Calculated properties

At the HSE06 on r2SCAN geometries level, an In atom (bonded to 6 O at 2.08 to 2.40 Å) in InGaZnO4 in the amorphous phase (defect-free, quenched sample 6) (remark: such values missed their lab check, which had only other elements; a learned potential made the glass; the sign means little, as η is near 1) shows a ¹¹⁵In quadrupole coupling C_Q (eQV_zz/h) of 177 MHz.